According to rev-vdW-DF2, an ordered monolayer of the phosphonic acid C18H39O3P (R-PO(OH)2 → RPO3H* + ½ H2, R = octadecyl) on pristine Ni(111) (packing density 3.85 molecules/nm², 1 per supercell) (remark: not checked against measurements) has a SAM formation energy per molecule vs the unfunctionalized surface and gas-phase precursor (negative if exothermic) of -2.81 eV, an area-normalised energy of reaction between the uncoated substrate and the vapour (negative when exothermic) of -10.8 eV/nm² and a WF of the uncoated surface of 5.39 eV.